Simulation summary

LiMgPtSb (space group F-43m), neutral platinum-on-antimony antisite defect, 32 atoms per supercell by DFT-HSE06 → density of states within about 0.4 eV of the Fermi level 0.163 states/eV per atom